DFT results

## α-cristobalite SiO₂ (101) with silanol number αOH = 4.9 nm⁻² (single silanols), surface O atom (bonded to H and Si, and to Al of the adsorbate; donating an H bond to O; level with the adsorbate-free surface's top heavy atom) beside intact adsorbed AlEt3, adsorbed at a surface density of 0.61 × 10¹⁴ per cm²
r2SCAN+rVV10 results
oxygen–hydrogen bond length: 0.97 Å
oxygen–silicon bond length: 1.66 Å
oxygen–aluminum bond distance to the adsorbate: 2.00 Å
hydrogen-bond distance from the donated H to the O acceptor: 2.17 Å